Calculations on W (Im-3m) ((110) top surface, current along [1-11], single crystal with fully diffuse surfaces) with r²SCAN + a Boltzmann size-effect model (remark: not checked against measurements) yield an electrical resistivity at T = 295 K for a square cross-section interconnect line with 5 nm width of 14.2 micro-ohm cm, an electrical resistivity at T = 295 K for a square cross-section interconnect line with 10 nm width of 10.0 micro-ohm cm and an electrical resistivity at T = 295 K for a square cross-section interconnect line with 20 nm width of 7.67 micro-ohm cm.
With optB88-vdW//r²SCAN+rVV10, we obtain for the reaction Si-H* + Si2Cl6 → Si-Si(SiCl3)Cl2* + HCl on dimerized Si(100)-(2×1) surface saturated with one H atom per dimer atom (A = 1.18 nm² per cell) (remark: not checked against measurements) a ΔE_rxn (separated reactants → adsorbed products) of 0.16 eV, a reaction energy including product desorption, relative to the separated reactants of 0.19 eV and a product desorption energy of 0.02 eV.
With rev-vdW-DF2, we obtain for Si₂(a) → 2 Si(a) over Mo(110) (remark: not checked against measurements) a reaction energy at infinite separation of the adsorbed species of 0.06 eV.
Calculations on interstitial O in α-Al2O3 (R-3c) (net spin 0 μB at charge 0 and 1 μB at charge -1) with HISS (remark: one charge is never the lowest (negative U); such values missed their lab check) yield a vertical photoionization energy for electron emission from charge state -1 of 7.56 eV and a vertical PL energy, valence band hole captured by the defect at q = -1 of 1.88 eV.
Calculations on the reaction O-H* + Hf(NMe2)4 → O-Hf(NMe2)3* + HNMe2 (Hf(NMe2)4 = tetrakis(dimethylamido)hafnium) at a full inhibitor layer of acetylacetone (enol) (bound by Hacac + OH* → C5H7O2* + H2O; 3.3 per nm²) on amorphous HfO₂ surface bearing 6.7 OH groups per nm² (A = 1.19 nm² per cell) with HSE06-D3(BJ)//r²SCAN+rVV10 (remark: not checked against measurements; a surface atom is drawn up, over an unknown barrier; from a constrained structure, not a true saddle; one patch of a glass that a learned potential made; the top may be a constrained point on the way into the layer; the true top may be higher) yield a ΔE‡ relative to the separated reactants of 1.49 eV, an activation energy from the adsorbed state of 2.30 eV and a change in transition-state energy on inhibition, inhibited minus uninhibited, most favourable site on each surface of 3.54 eV.
Calculations on the reactant complex of the gas-phase protolysis Cu(iPr-amd) + CH3OH → Cu(CH3O) + HiPr-amd (singlet; HiPr-amd: N,N'-diisopropylacetamidine, iPr-amd: N,N'-diisopropylacetamidinate) with PBE0-D3(BJ)//ωB97X-D3(BJ) (remark: not checked against measurements) yield an enthalpy at 298 K with respect to the infinitely separated reactants of -92.3 kJ/mol.
With DFT (r2SCAN), we obtain for S at the (10-11)[1-210] symmetric tilt grain boundary in hcp Ru (substituting for Ru 1.4 Å from the boundary plane, one solute atom per 0.66 nm²) (remark: this method missed its lab check) a segregation energy from substitutional solution in bulk ruthenium (negative when the solute is bound) of -0.34 eV.
Calculations on the model's 18 O atoms bonded to four Hf in the amorphous HfO2 in a stack of metal-insulator-metal stack of amorphous HfO₂ and amorphous SiO₂ with TiN(001) electrodes (oxygen excess of 1.7 nm⁻²) with PBEsol on r²SCAN geometries (remark: atoms' shifts narrowly missed their lab check; one small model of the interface; the shift's zero is unsure by a few tenths of an eV) yield an average initial-state O 1s core-level shift relative to the mean line in amorphous HfO₂ 3 to 5.5 Å from the metal of 0.30 eV, a minimum O 1s initial-state CLS with respect to the average line position 3–5.5 Å from the metal in a-HfO₂ of -0.05 eV and an O 1s ΔBE (initial state, max) vs. the a-HfO₂ average at 3–5.5 Å from the metal of 0.86 eV.